Computed values

crystal; space group; functional; result
Al2 N1 P1; P-6m2; rev-vdW-DF2; mh* (harmonic average over directions) 1.302 mₑ
Na2 Nb1 S6 Ta1; Fm-3m; DFT (r2SCAN); calculated bandgap energy 0.00 eV